Q: What does r²SCAN+rVV10 give for a Ga atom (in CH3Ga; bonded to C, and to 3 O of the surface) of the adsorbed product of the step O-H* + O-GaMe2* → (O)2GaMe* + CH4 (earlier: GaMe3 binds at O-H and loses Me as CH4) on amorphous InGaZnO4 with 6.9 OH per nm² (coverage 0.86 per nm²) (remark: one small patch, and a learned potential made the glass; the surface is metastable, as it has a lower form; the product may have lower forms)?
A: The height above the adsorbate-free surface's top heavy atom is -0.6 Å.

Task: estimate the r²SCAN+rVV10 result for an F atom (in F5W; bonded to W; F-W 1.83 Å; one of 3 alike) of the adsorbed product of the step WF6 → WF5* + F* on pristine wurtzite ZnO(10-10) (coverage 0.75 per nm²) (remark: the product may have lower forms).
Answer: height above the adsorbate-free surface's top heavy atom 2.4 Å

Task: estimate the r²SCAN+rVV10 result for a Cl atom (bonded to Al; Cl-Al 2.12 Å; one of 2 alike) of intact adsorbed AlCl3 on F-terminated Si(100)-(2×1) (one F per dimer atom) (coverage 0.85 per nm²) (remark: at best metastable, as a reacted form is lower).
Answer: height above the adsorbate-free surface's top heavy atom 0.1 Å

Task: estimate the r²SCAN+rVV10 result for a Cl atom (bonded to Al, and to Al of the surface; Cl-Al 2.28 Å, Cl-surface Al 2.29 Å) of intact adsorbed AlCl3 on bare amorphous Al2O3 (coverage 0.90 per nm²) (remark: one small patch, and a learned potential made the glass; partly dissociated, with a bond stretched by over 18%; a bond of the surface opens).
Answer: height above the adsorbate-free surface's top heavy atom 1.8 Å